Hf3Ti3Ge2Si in P-62m, (10-10) surface, 18.1 Å film by vdW-DF3-opt2 => work function 4.04 eV